cadmoselite (cadmium(II) selenide) by r2SCAN meta-GGA (remark: without LO-TO splitting) => highest Γ-point phonon frequency 185 cm^-1
tetragonal CaRh₂AlSi [I4mm], under 5 GPa by PET-MAD-S 1.6 (machine-learned potential) (remark: without LO-TO splitting) => highest Γ-point phonon frequency 409 cm^-1
trigonal Ru₂CuAl₉ [P-3m1] by HSE12s (remark: without LO-TO splitting) => highest Γ-point phonon frequency 425 cm^-1
orthorhombic VCu₂ [Immm] by HSE06 hybrid DFT (remark: without LO-TO splitting) => highest Γ-point phonon frequency 257 cm^-1
tetragonal La₂NiP₂ [I4/mmm], +3% biaxial (100) strain at constant perpendicular cell length by CHGNet 0.3.0 (machine-learned potential) (remark: without LO-TO splitting) => highest Γ-point phonon frequency 340 cm^-1
MgNi2Al [P4/mmm], +2.25% uniaxial strain along [110] by MACE-MPA-0 (machine-learned potential) (remark: without LO-TO splitting) => highest Γ-point phonon frequency 303 cm^-1
tetragonal Ag₅Cu₃ [P4/mmm], uniaxial [110] strain of -1.5% by r2SCAN meta-GGA (remark: without LO-TO splitting) => highest Γ-point phonon frequency 224 cm^-1
Zn2GeSiP4 [I-4] by DFT (PBEsol) (remark: without LO-TO splitting) => highest Γ-point phonon frequency 468 cm^-1
rock-salt titanium(IV) carbide, +1.5% [110] uniaxial strain, lateral dimensions fixed by PET-OMat-S (machine-learned potential) (remark: without LO-TO splitting) => highest Γ-point phonon frequency 463 cm^-1
Cr2InGaO6 [Pm] by HSE06 hybrid DFT (remark: doubtful: the cells may differ in a second way, such as a distortion that only some of them made, so their differences needn't come from the stated change; without LO-TO splitting) => highest Γ-point phonon frequency 767 cm^-1
orthorhombic HfAu₄Al [Cmmm] by DFT (PBEsol) (remark: without LO-TO splitting) => highest Γ-point phonon frequency 195 cm^-1
tetragonal Hg₂SiS₄ [I-42m] by SevenNet-0+D3(BJ) (machine-learned potential) (remark: without LO-TO splitting) => highest Γ-point phonon frequency 496 cm^-1
monoclinic ordered Si₀.₅Ge₀.₃₇₅Sn₀.₁₂₅ [Cm], -1% biaxial strain parallel to (001) by r2SCAN meta-GGA (remark: without LO-TO splitting) => highest Γ-point phonon frequency 504 cm^-1
Au3ZnGa2 [P4/mmm] by DFT (PBEsol) (remark: without LO-TO splitting) => highest Γ-point phonon frequency 159 cm^-1
hexagonal TeAsCl [P6₃mc], uniaxial [1-100] strain of -1.2% by PET-MAD-S 1.6+D3(BJ) (machine-learned potential) (remark: without LO-TO splitting) => highest Γ-point phonon frequency 273 cm^-1
LiHTe [P21/m] by vdW-DF3-opt2 (remark: without LO-TO splitting) => highest Γ-point phonon frequency 1962 cm^-1
monoclinic Li₂PbGeS₃Se [Cm], +2% biaxial strain parallel to (010) by r2SCAN meta-GGA (remark: without LO-TO splitting) => highest Γ-point phonon frequency 385 cm^-1
beta-hafnium nitride bromide [R-3m] by r2SCAN+D3(BJ) (remark: without LO-TO splitting) => highest Γ-point phonon frequency 616 cm^-1
cubic Sr₂RuAlO₆ [Fm-3m], +1.5% biaxial (001) strain at constant perpendicular cell length by HSE06 hybrid DFT (remark: not the ground state; without LO-TO splitting) => highest Γ-point phonon frequency 808 cm^-1
orthorhombic Zr₂AuAg [Cmmm] by DFT (PBEsol) (remark: without LO-TO splitting) => highest Γ-point phonon frequency 210 cm^-1
monoclinic BeCdSn₂SbAs₃ [Cm], -3.6% biaxial strain parallel to (001) by r2SCAN meta-GGA (remark: without LO-TO splitting) => highest Γ-point phonon frequency 490 cm^-1
tetragonal ordered LiMg₀.₅Hg₀.₅Sb [P-4m2] by PET-OMAD-S (machine-learned potential) (remark: without LO-TO splitting) => highest Γ-point phonon frequency 306 cm^-1
H-lanthanum orthoborate [P2₁/m] by DFT (PBEsol) (remark: without LO-TO splitting) => highest Γ-point phonon frequency 1256 cm^-1
orthorhombic Ge₅Si₂C [Cmm2], under 4 GPa by r2SCAN meta-GGA (remark: without LO-TO splitting) => highest Γ-point phonon frequency 618 cm^-1